Simulation summary

r2SCAN meta-GGA gives CoAl₆ [Cmcm, orthorhombic] a ratio of the second-greatest to the greatest of the three principal plasma energies of 0.86, a share of sunlight that a flat surface absorbs of 30 %, a transmittance of daylight through a film 10 nm thick of 12 %, a plasmonic quality −ε1/ε2 at 633 nm of 0.37, a reflectance at 633 nm of 71 % and a contrast of the reflectance between polarisations at 633 nm of 5 points.